When the (0 0 1) facet of Ti3CuAl2 [P2/m, no. 10] (slab thickness = 6.8 Å) is calculated with r2SCAN, the D(E) averaged from about 0.2 eV below to about 0.2 eV above EF is 1.120 states/eV per atom.
We ran r2SCAN+rVV10 on the (0 1 0) facet of NiIn2 [Fddd, no. 70] (slab thickness = 11.7 Å) and found that its D(E) averaged from about 0.2 eV below to about 0.2 eV above EF is 0.438 states/eV per atom.